First-principles data

An O atom (bonded to 2 In and 1 Zn; to 2 In and 2 Zn without the defect; 3.13 Å from the defect) at interstitial H (charge -1; as a hydroxyl; nearest metals In at 2.4 Å, In at 2.7 Å, In at 2.7 Å, In at 3.3 Å and In at 3.4 Å) in amorphous In-Zn mixed oxide with a molar In-to-Zn ratio of 2:1 was studied in LAK on r2SCAN geometries (remark: such values missed their lab check; a learned potential made the glass; it may ionize in a larger cell; metals trap two of the electrons, and in HSE06 such forms are almost never as stable as charge +1), where its ¹⁷O quadrupolar coupling constant C_Q equals 2.59 MHz.
An O atom (bonded to 2 Ga at 1.79 to 1.82 Å) in amorphous In-Ga mixed oxide with a molar In-to-Ga ratio of 1:5 (non-defective cell, melt-quench realization 5) was studied in HSE06 on r2SCAN geometries (remark: such values missed their lab check; a learned potential made the glass; the sign means little, as η is near 1), where its ¹⁷O quadrupolar coupling constant C_Q equals 4.97 MHz.
An O atom (bonded to 1 In and 3 Zn; 3.36 Å from the defect) at interstitial H (charge +1; as a hydroxyl; nearest metals Zn at 2.3 Å, Zn at 2.3 Å, Zn at 2.6 Å, In at 2.6 Å and In at 2.8 Å) in amorphous In-Zn oxide (In:Zn = 1:1) was studied in HSE06 on r2SCAN geometries (remark: such values missed their lab check; a learned potential made the glass), where its ¹⁷O quadrupolar coupling constant C_Q equals -2.00 MHz.
An O atom (bonded to 3 Ga; 3.99 Å from the defect) at an O vacancy (charge +2; the missing O was bonded to 3 Ga; nearest metals Ga at 1.9 Å, Ga at 2.1 Å, Ga at 2.4 Å, Ga at 3.5 Å and Ga at 3.5 Å) in Ga₂O₃ in the amorphous state was studied in LAK on r2SCAN geometries (remark: such values missed their lab check; a learned potential made the glass), where its ¹⁷O quadrupolar coupling constant C_Q equals 4.48 MHz.
Within HSE06 on r2SCAN geometries, an O atom (bonded to 3 In; 2.86 Å from the defect) at an O vacancy holding one H (charge +1; as H on metal; the missing O was bonded to 1 In and 2 Ga; nearest metals In at 1.6 Å, Ga at 1.9 Å, Ga at 3.2 Å, In at 3.2 Å and Ga at 3.3 Å) in amorphous In-Ga mixed oxide with a molar In-to-Ga ratio of 2:1 (remark: such values missed their lab check; a learned potential made the glass; includes a lasting rearrangement of the glass) is found to have a ¹⁷O quadrupolar coupling constant C_Q of 4.93 MHz.
Within LAK on r2SCAN geometries, an O atom (of a hydroxyl; neighbours Zn at 2.02 Å (which has 4 O), Zn at 2.06 Å (4 O), Zn at 2.07 Å (2 O); H at 1.017 Å; 1.02 Å from the defect) at interstitial H (charge -1; as a hydroxyl; nearest metals Zn at 2.5 Å, Zn at 2.5 Å, Zn at 2.6 Å, Zn at 2.6 Å and Zn at 2.9 Å) in amorphous Ga-Zn mixed oxide with a molar Ga-to-Zn ratio of 1:5 (remark: such values missed their lab check; a learned potential made the glass; it may ionize in a larger cell; metals trap two of the electrons, and in HSE06 such forms are almost never as stable as charge +1; includes a lasting rearrangement of the glass; the sign means little, as η is near 1) is found to have a ¹⁷O quadrupolar coupling constant C_Q of -2.81 MHz and an asymmetry parameter of the nuclear quadrupole interaction of 0.97.
Within HSE06 on r2SCAN geometries, an O atom (bonded to 1 Ga and 2 Zn; 3.50 Å from the defect) at an O vacancy (charge +2; the missing O was bonded to 1 Ga and 3 Zn; nearest metals Ga at 2.1 Å, Zn at 2.2 Å, Zn at 2.3 Å, Zn at 2.4 Å and Zn at 3.7 Å) in amorphous Ga-Zn mixed oxide with a molar Ga-to-Zn ratio of 1:1 (remark: such values missed their lab check; a learned potential made the glass) is found to have a ¹⁷O quadrupolar coupling constant C_Q of 5.62 MHz.
An O atom (neighbours Ga at 1.85 Å (which has 4 O), Zn at 2.01 Å (2 O), In at 2.11 Å (5 O); 3.26 Å from the defect) at an O vacancy with one H 2.2 Å away (charge -1; as H on metal; the missing O was bonded to 1 Ga and 2 Zn; the metals nearest to the vacant site are Zn at 1.6 Å, Ga at 1.7 Å, Zn at 1.7 Å, Zn at 2.7 Å and Zn at 3.3 Å) in InGaZnO₄ in the amorphous state was studied in LAK on r2SCAN geometries (remark: such values missed their lab check; a learned potential made the glass; it may ionize in a larger cell; metals trap two of the electrons, and in HSE06 such forms are almost never as stable as charge +1), where its ¹⁷O quadrupolar coupling constant C_Q equals 5.49 MHz and its asymmetry parameter of the nuclear quadrupole interaction equals 0.23.
An O atom (bonded to 3 In and 1 Zn; 3.43 Å from the defect) at an O vacancy (charge +2; the missing O was bonded to 1 Ga and 2 Zn; nearest metals Zn at 2.0 Å, Ga at 2.4 Å, Zn at 2.7 Å, Zn at 2.8 Å and Ga at 3.3 Å) in amorphous phase of In-Ga-Zn-O with 2:1:3 cation stoichiometry was studied in DFT (r2SCAN) (remark: such values missed their lab check; a learned potential made the glass; includes a lasting rearrangement of the glass), where its ¹⁷O quadrupolar coupling constant C_Q equals 4.32 MHz and its asymmetry parameter of the nuclear quadrupole interaction equals 0.11.
An O atom (bonded to 2 In and 1 Ga; 3.40 Å from the defect) at an O vacancy (charge 0; the missing O was bonded to 2 In and 1 Ga; nearest metals In at 1.6 Å, Ga at 1.6 Å, In at 2.3 Å, In at 3.2 Å and Ga at 3.5 Å) in amorphous In-Ga mixed oxide with a molar In-to-Ga ratio of 3:1 was studied in HSE06 on r2SCAN geometries (remark: such values missed their lab check; a learned potential made the glass), where its ¹⁷O quadrupolar coupling constant C_Q equals 4.38 MHz.
Within HSE06 on r2SCAN geometries, an O atom (of a hydroxyl; neighbours Ga at 1.86 Å (which has 5 O), In at 2.28 Å (5 O); H at 0.973 Å; 0.97 Å from the defect) at interstitial H (charge +1; as a hydroxyl; nearest metals Ga at 2.5 Å, In at 2.9 Å, In at 2.9 Å, Ga at 3.0 Å and Ga at 3.2 Å) in amorphous In-Ga mixed oxide with a molar In-to-Ga ratio of 1:2 (remark: such values missed their lab check; a learned potential made the glass; the structure isn't a minimum in HSE06) is found to have a ¹⁷O quadrupolar coupling constant C_Q of 7.62 MHz and an asymmetry parameter of the nuclear quadrupole interaction of 0.75.
An O atom (bonded to 2 Ga and 1 Zn at 1.85 to 1.97 Å) in amorphous phase of In-Ga-Zn-O with 1:4:1 cation stoichiometry (non-defective cell, melt-quench realization 6) was studied in DFT (r2SCAN) (remark: such values missed their lab check; a learned potential made the glass), where its ¹⁷O quadrupolar coupling constant C_Q equals 4.90 MHz and its asymmetry parameter of the nuclear quadrupole interaction equals 0.25.